DFT results

1. amorphous oxide with a metal composition of In:Ga:Zn = 3:1:1, O atom (of a hydroxyl; neighbours Ga at 1.92 Å (which has 6 O), Zn at 2.03 Å (5 O), In at 2.59 Å (6 O); H at 0.984 Å; 0.98 Å from the defect) at interstitial H (charge +1; as a hydroxyl; nearest metals Ga at 2.4 Å, Zn at 2.4 Å, Zn at 2.7 Å, In at 3.0 Å and In at 3.2 Å): HSE06 on r2SCAN geometries (remark: such values missed their lab check; a learned potential made the glass; the sign means little, as η is near 1) electric quadrupole coupling constant C_Q of the O-17 nucleus 6.29 MHz, EFG asymmetry parameter η 0.89